formula	space group	case	method	remark	result
beryllium silicon nitride (BeSiN2)	P-4m2, tetragonal	(001)-oriented surface	r²SCAN+rVV10	-	γ_surf 3.14 J/m^2
Ti5N2 (titanium nitride)	C2/c, monoclinic	-	r2SCAN meta-GGA	-	width of the hyperbolic energy window 0.00 eV; chroma C* 2; color coordinate L* 76; a* -2; color coordinate b* 1; smallest eigenvalue of the plasma frequency tensor 1.87 eV
NiAgAl2	Fm-3m	-	r2SCAN meta-GGA	-	shear elastic modulus 46 GPa; Young's modulus of elasticity 125 GPa
Hf2ZnN2S2	R-3m, rhombohedral	-	HSE06 hybrid DFT	-	theoretical E_gap 2.50 eV
Cs3KSe4	Immm	-	HSE06 hybrid DFT	-	theoretical minimum direct band gap 1.90 eV
lithium vanadium disulfide (LiVS2)	P31m, trigonal	-	r²SCAN+rVV10	the magnetic order is undecided	largest atomic magnetic moment 1.66 μ_B; magnetization 0.13 T; ferromagnetic stabilization energy relative to the lowest competing magnetic order -3 meV per magnetic atom
LiTi2N3 (lithium titanium nitride)	C2/c, monoclinic	(10-1)-oriented surface	r2SCAN meta-GGA	-	γ_surf 1.18 J/m^2
Ag4Br (silver bromide)	Cmcm, orthorhombic	-	r2SCAN meta-GGA	-	width of the hyperbolic energy window 1.36 eV; chroma C* 8; color coordinate L* 72; a* 4; color coordinate b* 7; smallest eigenvalue of the plasma frequency tensor 0.82 eV